{"compound": "O4Sr2Th (010) surface", "space_group": "Pbam, No. 55", "method": "r²SCAN", "ionization energy [eV]": 4.20}
{"compound": "Na2S2O7", "space_group": "P-1", "method": "r²SCAN", "average volume per atom [A^3/atom]": 12.5}